Task: estimate the r2SCAN result for a film of Os3Sr on a-HfO2 (remark: a learned potential made the glass; this method failed a lab check: effective work function on HfO₂).
Answer: eWF 3.44 eV

Task: estimate the r2SCAN result for a film of Mo3Sc on a-ZrO2 (remark: a learned potential made the glass; this method failed a lab check: effective work function on HfO₂).
Answer: eWF 3.70 eV

Q: What does r2SCAN give for a film of V3Cr on a-ZrO2 (remark: a learned potential made the glass; this method failed a lab check: effective work function on HfO₂)?
A: The eWF is 3.91 eV.

Task: estimate the r2SCAN result for a film of Bi3Cu on a-HfO2 (remark: a learned potential made the glass; this method failed a lab check: effective work function on HfO₂).
Answer: eWF 4.47 eV